Simulation summary

indium aluminum arsenide (In3AlAs4) (P-43m), substitutional lanthanum on the aluminum site (La_Al), alloy with ordered site occupancies by DD-RSH-CAM -> only stable charge state q 0.00 e